Simulation summary

With r²SCAN+rVV10, we obtain for ScSnSbS5 (space group P21/m) a formation energy per atom of -0.97 eV/atom.
Calculations on LiMoO2 (space group I41/amd) with r²SCAN+U yield a formation energy per atom of -2.06 eV/atom.